Calculated properties

Zn$_{2}$HgBeS$_{4}$ [R3m, No. 160], uniaxial strain ∥ [1-100]: -0.75%; r²SCAN; unit-cell parameter a: 3.766 Å; c-axis lattice parameter: 38.10 Å; density ρ: 4.964 g/cm^3; mean nearest-neighbour (NN) spacing: 2.263 Å; smallest first-neighbour distance of sulfur: 2.078 Å; longest S–neighbour distance in the first coordination sphere: 2.529 Å
CuNiRuTi$_{3}$ [P4mm, No. 99]; r²SCAN; unit-cell parameter a: 3.059 Å; c-axis lattice parameter: 8.984 Å; density ρ: 7.246 g/cm^3; mean nearest-neighbour (NN) spacing: 2.622 Å; average nearest-neighbor distance around Ni (CN = 8): 2.606 Å
BaSrCa2P2O [I4mm, No. 107], uniaxial strain ∥ [001]: -0.5%; HSE; unit-cell parameter a: 4.604 Å; c-axis lattice parameter: 16.20 Å; density ρ: 3.704 g/cm^3; mean nearest-neighbour (NN) spacing: 2.663 Å; smallest first-neighbour distance of phosphorus: 3.079 Å; longest P–neighbour distance in the first coordination sphere: 3.343 Å
MgZnO2 [C2/m], at 10 GPa; r²SCAN; unit-cell parameter a: 9.781 Å; b-axis lattice constant: 2.948 Å; c-axis lattice parameter: 5.101 Å; density ρ: 5.580 g/cm^3; mean nearest-neighbour (NN) spacing: 2.072 Å; smallest first-neighbour distance of zinc: 2.093 Å
SnAg$_{2}$Se$_{2}$Te [Cmc2$_{1}$, No. 36]; r²SCAN; unit-cell parameter a: 12.89 Å; b-axis lattice constant: 7.613 Å; c-axis lattice parameter: 7.279 Å; density ρ: 5.765 g/cm^3; mean nearest-neighbour (NN) spacing: 2.613 Å
AuRb$_{4}$I$_{3}$ [Cmmm, No. 65]; r²SCAN; unit-cell parameter a: 10.33 Å; b-axis lattice constant: 14.61 Å; c-axis lattice parameter: 5.165 Å; density ρ: 3.918 g/cm^3; mean nearest-neighbour (NN) spacing: 3.620 Å; smallest first-neighbour distance of gold: 3.585 Å
Cs$_{3}$Fr$_{3}$H$_{2}$F$_{4}$ [C2/m, No. 12]; r²SCAN; unit-cell parameter a: 22.82 Å; b-axis lattice constant: 4.369 Å; c-axis lattice parameter: 7.563 Å; density ρ: 5.347 g/cm^3; mean nearest-neighbour (NN) spacing: 3.067 Å; interaxial angle β in the conventional cell: 109.3 degrees
sulfur(IV) oxide [P1, No. 1], under an applied pressure of 0.5 GPa; HSE06+D3; unit-cell parameter a: 3.956 Å; b-axis lattice constant: 4.925 Å; c-axis lattice parameter: 6.088 Å; density ρ: 1.934 g/cm^3; mean nearest-neighbour (NN) spacing: 1.422 Å; smallest first-neighbour distance of sulfur: 1.420 Å; vs measured: SO2 (phase not stated) at ambient pressure: density 1.928 g/cm³ (82 K)
Cu$_{5}$Rh [Cmmm, No. 65]; r²SCAN; unit-cell parameter a: 3.687 Å; b-axis lattice constant: 10.65 Å; c-axis lattice parameter: 3.637 Å; density ρ: 9.783 g/cm^3; mean nearest-neighbour (NN) spacing: 2.520 Å; smallest first-neighbour distance of rhodium: 2.562 Å
copper chromium diselenide [R3m, No. 160], under an applied pressure of 5 GPa; r²SCAN; unit-cell parameter a: 3.645 Å; c-axis lattice parameter: 18.87 Å; density ρ: 6.275 g/cm^3; mean nearest-neighbour (NN) spacing: 2.364 Å; smallest first-neighbour distance of chromium: 2.475 Å; longest Cr–neighbour distance in the first coordination sphere: 2.708 Å; vs measured: CuCrSe2 (R3m) at ambient pressure: a = 3.669, c = 19.4 Å
AlCoSi [P2$_{1}$/m, No. 11]; GGA-PBEsol; unit-cell parameter a: 4.543 Å; b-axis lattice constant: 3.851 Å; c-axis lattice parameter: 4.830 Å; density ρ: 4.729 g/cm^3; mean nearest-neighbour (NN) spacing: 2.305 Å; interaxial angle β in the conventional cell: 108.6 degrees
wurtzite mercuric telluride; r²SCAN; unit-cell parameter a: 4.641 Å; c-axis lattice parameter: 7.624 Å; density ρ: 7.664 g/cm^3; mean nearest-neighbour (NN) spacing: 2.846 Å; average nearest-neighbor distance around Hg (CN = 4): 2.848 Å; vs measured: HgTe (F-43m): density 8.17 g/cm³